Simulation summary

compound & symmetry & case & method & remark & defect formation energy [eV] \\
\hline
perovskite KNiF3 & Pm-3m & neutral K vacancy, 40-atom cell, from the pure elements & DFT (r2SCAN) & doubtful: two programs disagree under PBEsol & 5.46 \\
Ca2In8Ga & P4/mmm & neutral In vacancy (site 2 of 3), 33-atom cell, from the pure elements & DFT (PBEsol) & doubtful: it relaxed to a cell whose proportions differ from the given one's by over 8% & 0.88 \\
Ge & P42/mnm & neutral Ge vacancy (site 1 of 2), 48-atom cell, from the pure elements & DFT (PBEsol) & doubtful & 3.12 \\
GeSi$_6$Sn$_3$ & No. 8 & neutral vacant Si site (site 2 of 6), 30-atom supercell, elemental reference states & SevenNet-l3i5 (machine-learned potential) & doubtful: a label or description may not fit the structure that was computed & 0.83 \\